Simulation summary

Crystal & Case & Functional & Remark & Result \\
\hline
a-SiO2 slab with 4.1 surface OH per nm² & MoO2Br2 adsorbed on a full inhibitor layer of bis(dimethylamino)dimethylsilane (bound by SiMe2(NMe2)2 + H* → SiC4H12N* + C2H7N; 2.1 per nm²), less one molecule per cell,, slab cell with a surface area of 1.45 nm² & r²SCAN+rVV10 & one patch of a glass that a learned potential made; the reference layer relaxed to a lower form; the slab has a lower form & minimum Mo(molecule)–N(inhibitor) distance 2.37 Å; vertical distance of the precursor's Mo above the undisturbed layer's highest heavy atom 0.7 Å; net Bader charge on the adsorbed molecule -0.21 e \\
pristine am-InGaZnO4 surface & C atom (bonded to O and 2 C, and to O of the surface) of intact adsorbed hexafluoroacetylacetone (enol), adsorbate coverage of 0.86 per nm² & r²SCAN ΔSCF on r²SCAN+rVV10 geometries & not checked against measurements; one small patch, and a learned potential made the glass; at best metastable, as a reacted form is lower; a bond of the surface opens & ΔEB(C 1s) vs. C bonded to O and 2 C in Hhfac(g) (heavy-neighbor distances 1.31, 1.36 and 1.52 Å) 0.26 eV; initial-state part of the C 1s shift (relative to C bonded to O and 2 C in gaseous Hhfac, 1.31, 1.36 and 1.52 Å from its heavy neighbours) 1.14 eV; final-state (screening) part of the C 1s shift (relative to C bonded to O and 2 C in gaseous Hhfac, 1.31, 1.36 and 1.52 Å from its heavy neighbours) -0.88 eV \\
clean Cu(111) vs. a-Si3N4 bearing 4.3 NH2/nm² and 4.3 NH/nm² & initial uptake of trimethylaluminium with no inhibitor, P_prec = 10 Pa & transition-state theory on rev-vdW-DF2//r²SCAN+rVV10 (no better than guessing on published processes) & this method missed its lab check on sticking probabilities; first steps on ideal surfaces, not a film's selectivity; one patch of a glass that a learned potential made; the limits are for a further step that takes 1 s or no time; the slab has a lower form; this approach missed its lab check on selectivity; uptake on Cu(111) may be too high & minimum log10 ratio of the uptake rate on Cu(111) to that on Si3N4 at 150 °C -7.0; minimum log10 ratio of the uptake rate on Cu(111) to that on Si3N4 at 250 °C -5.4; minimum log10 ratio of the uptake rate on Cu(111) to that on Si3N4 at 350 °C -4.3; upper limit of the common logarithm of the uptake rate on Cu(111) divided by that on Si3N4, 150 °C 0.6; upper limit of the common logarithm of the uptake rate on Cu(111) divided by that on Si3N4, 250 °C 1.5; upper limit of the common logarithm of the uptake rate on Cu(111) divided by that on Si3N4, 350 °C 1.9 \\
substitution of C3H4N2 for H2O in aqueous [Zn(H2O)6]²⁺ to form [Zn(C3H4N2)(H2O)5]²⁺ & ligand, in any protonation state: pyrazole & ωB97M-V/C-PCM//B3LYP-D4 with no outer waters & the same calculation in ωB97M-V/SMD missed its lab check & log K for binding at 25 °C 2.8 \\
amorphous multicomponent oxide with In, Ga and Zn cations in a mole ratio of 1:3:6 & O atom (bonded to 1 Ga and 3 Zn; 2.88 Å from the defect) at an O vacancy holding one H (charge +1; as H on metal; the missing O was bonded to 1 Ga and 2 Zn; nearest metals Ga at 1.8 Å, Zn at 1.9 Å, Zn at 2.3 Å, Zn at 2.6 Å and Ga at 3.3 Å) & r²SCAN & not checked against measurements; a learned potential made the glass; without the cell's charged background, about 0.2 eV higher per unit of positive charge; with the core hole its sign may differ & initial-state contribution to the O 1s binding energy shift from the average over O atoms in the defect-free film 0.13 eV; initial-state contribution to the O 1s binding energy shift, referenced to the same atom with no defect present 0.08 eV \\
EtNH2 adsorbed on β-Si3N4(0001) with 6.0 NH2 and 6.0 NH per nm² & coverage 0.67 per nm², intact & r²SCAN+rVV10 & not checked against measurements & adsorption energy (negative if bound) -0.40 eV \\
the reaction Hacac* → acac* + H* on Ru(10-15) & Hacac: acetylacetone (enol), acac: acetylacetonate & harmonic transition-state theory on RPBE//rev-vdW-DF2 & - & log10 of the rate constant of the forward reaction in s⁻¹ at 200 °C 7.2; log10 of the rate constant of the forward reaction in s⁻¹ at 300 °C 8.2; log10 of the rate constant of the forward reaction in s⁻¹ at 400 °C 9.0; log₁₀(k_−1/s⁻¹), reverse step, per site with θ = 1 for each reacting adsorbate, T = 300 °C 1.1; log10 of the probability of reaction per surface impingement from the gas at 300 °C -3.7 \\
bare RuAl(110) & C atom (bonded to H, O and 2 C) of intact adsorbed AlMe2(OiPr), coverage 1.00 per nm² & RPBE ΔSCF on r²SCAN+rVV10 geometries & its lab check passed, but had no case like this; at best metastable, as a reacted form is lower & BE(C 1s) relative to the Fermi edge with single-line experimental calibration 286.57 eV \\
alpha-Al2O3 & Os substitutional on Al (OsAl), overall spin moment 1 μB when the defect charge is 0, 0 μB when it is -1 & HISS & such values missed their lab check & full width at half maximum of the emission band at 0 K for electron capture at charge 0 0.71 eV; 0 K emission peak width (FWHM) for capture of a VBM hole by the -1 charge state 0.74 eV \\
hydroxyl-covered monoclinic HfO2(-111) with OH densities of 2.3 nm⁻² (terminal) and 2.3 nm⁻² (bridging) & Si atom (bonded to 4 Cl, and to O of the surface) of intact adsorbed SiCl4, adsorbate coverage of 0.76 per nm² & r²SCAN ΔSCF on r²SCAN+rVV10 geometries & its lab check passed, but had no case like this; at best metastable, as a reacted form is lower & BE(Si 2p3/2) relative to E_vac of the surface prior to adsorption (single-line experimental calibration) 108.86 eV \\
amorphous multicomponent oxide with In, Ga and Zn cations in a mole ratio of 5:1:6 & O atom (neighbours Zn at 2.05 Å (which has 5 O), In at 2.12 Å (5 O), In at 2.17 Å (5 O), Zn at 2.19 Å (4 O); 2.44 Å from the defect) at an O vacancy holding two H (charge 0; as two H on metals; the missing O was bonded to 1 In and 3 Zn; nearest metals Zn at 1.9 Å, Zn at 1.9 Å, In at 2.1 Å, Zn at 2.2 Å and In at 3.6 Å) & LAK on r²SCAN geometries & such values missed their lab check; a learned potential made the glass & C_Q (e²qQ/h) of ¹⁷O -2.98 MHz; η (EFG) 0.77 \\
bare Pt(111) & surface Pt atom (bonded to 9 Pt, and to O of the adsorbate; 0.1 Å above the adsorbate-free surface's top heavy atom; one of 3 alike) beside the adsorbed product of the step MoO2Cl2 → MoOCl2* + O*, coverage 0.94 per nm² & PBEsol ΔSCF on r²SCAN+rVV10 geometries & its lab check passed, but had no case like this; the program warned about the relaxation's electronic state; the product may have lower forms & BE(Pt 4f7/2) relative to the Fermi edge with single-line experimental calibration 71.23 eV; Pt 4f7/2 chemical shift referenced to the substrate's own Pt 4f7/2 line 0.17 eV \\
GaN & P substitutional on Ga (PGa), charge +2, C3v symmetry, local vibrational mode: the 2nd highest of 5, mainly a stretch of N-P, degenerate & PBEsol at r²SCAN's lattice & - & harmonic frequency 778 cm^-1 \\
otherwise clean silicon(001)-2×1, strained by −1.5% in-plane & reaction SiH2Cl* → SiHCl* + H* (decomposition of an adsorbed fragment; the group's H moves to a surface Si atom that is three or more bonds from its site, and its Si atom bonds to a surface Si atom that is two bonds from its site) at the two atoms of one dimer (Si-SiH2Cl and Si-Cl), lateral cell area of 2.29 nm² & transition-state theory on rev-vdW-DF2//r²SCAN+rVV10 & r2SCAN+rVV10 missed its lab check on barriers; a lower path may exist & log10 of the rate constant in s⁻¹ at 400 °C 1.4; log10 of the rate constant in s⁻¹ at 600 °C 3.9; log10 of the rate constant in s⁻¹ at 800 °C 5.4; log10 of the rate constant in s⁻¹ at 1000 °C 6.5 \\
5-layer stack of BN in Ab Ca Ab Ca Ab stacking & bottom-up stacking notation, uppercase anions & HSE06 on r²SCAN+rVV10 geometries & not checked against measurements & difference in mean electrostatic potential at the atomic sites (layer 2 minus layer 1, counted from the bottom) -87.8 mV; difference in mean electrostatic potential at the atomic sites (layer 3 minus layer 2, counted from the bottom) 111.1 mV; difference in mean electrostatic potential at the atomic sites (layer 4 minus layer 3, counted from the bottom) -111.1 mV; difference in mean electrostatic potential at the atomic sites (layer 5 minus layer 4, counted from the bottom) 87.8 mV \\
reaction Al(acac)(CH3)2* → Al(acac)(CH3)* + CH3* on Rh(111) & acac: acetylacetonate & optB88-vdW//rev-vdW-DF2 & the same calculation in rev-vdW-DF2 missed its lab check; a bond is so stretched that an adsorbate may be little more than its pieces & forward activation barrier from the adsorbed reactant 0.03 eV \\
interstitial O2 molecule in a-InZnO with In:Zn = 1:1 & - & HSE06 (relaxed in HSE06) & a learned potential made the glass; not checked against measurements, and a related check on crystals missed & σ[ε(0/-2)] across void-adjacent sites 0.33 eV; σ[ε(-1/-2)] across void-adjacent sites 0.30 eV \\
gas-phase reaction WMe5 → WMe4 + Me & - & a collision-limit estimate on CCSD(T)//PBE0-D3(BJ) & not checked against measurements & upper bound on log10(k∞/s⁻¹) at 200 °C -1.5; upper bound on log10(k∞/s⁻¹) at 300 °C 1.9; upper bound on log10(k∞/s⁻¹) at 400 °C 4.3 \\
the reaction CNH2* → CNH* + H* on Ni(111) & - & harmonic transition-state theory on optB88-vdW//rev-vdW-DF2 & the same calculation in rev-vdW-DF2 missed its lab check on barriers & log10 of the rate constant of the forward reaction in s⁻¹ at 200 °C -0.7; log10 of the rate constant of the forward reaction in s⁻¹ at 300 °C 1.6; log10 of the rate constant of the forward reaction in s⁻¹ at 400 °C 3.2; log₁₀(k_−1/s⁻¹), reverse step, per site with θ = 1 for each reacting adsorbate, T = 300 °C 1.1 \\
the gas-phase dissociative electron attachment e⁻ + As(tBu)Cl2 → AsCl2 + tBu⁻ & - & CCSD(T)//ωB97X-D3(BJ) & not checked against measurements & Eth (thermochemical, 0 K) 2.58 eV \\
Σ3 (55-1)/(117) [1-10] asymmetric tilt GB in bcc Mo & - & r²SCAN & - & r_max of interstitial sites (site centre to nearest nucleus) 2.13 Å \\
yttrium and niobium co-doped tetragonal-phase Hf0.5Zr0.5O2 (P42/nmc), at 12.5% and 12.5% of cation sites, respectively & relaxed lattice parameters and positions (zero stress), one Hf12Zr12Y4Nb4O64 SQS, no configurational averaging & HSE06 & not checked against measurements & min(apc, bpc, cpc) 5.097 Å; intermediate pseudocubic lattice constant 5.112 Å; longest edge of the pseudocubic cell 5.194 Å \\
vacuum-separated Hf0.5Zr0.5O2 (001) slab containing 6 cation planes and constructed from the non-centrosymmetric orthorhombic structure (space group Pca2_1) & HCl coverage of 1 per 26 Å² on each side, polar axis along [001], Hf and Zr on alternating planes, faces identified by the as-cut polarization & r²SCAN on r²SCAN+rVV10 geometries & not checked against measurements; the film left that phase as it relaxed, and what it became depends on the search & slab energy in excess of the bulk crystal and free HCl at 0 K, divided by the total area of both surfaces 0.716 J m-2; energy with respect to the bulk monoclinic (P21/c) phase and isolated HCl at 0 K 252.4 meV per cation \\
pristine Cu(111) & (cyclopentadienyl)tris(dimethylamido)hafnium adsorbed on a full inhibitor layer of ethanol (bound by EtOH → C2H5O* + ½ H2; 4.7 per nm²), slab cell with a surface area of 1.48 nm² & optB88-vdW//r²SCAN+rVV10 & not checked against measurements & molecular ΔE_ads (negative for binding) -0.78 eV \\